Simulation summary

CuCo (space group R-3m) | MACE-MPA-0 (machine-learned potential) | volume: 11.4 Å³/atom
hexagonal PdNi (space group P-6m2, No. 187), (0001)-layered antiferromagnetic order | PBE | computed band gap: 0.00 eV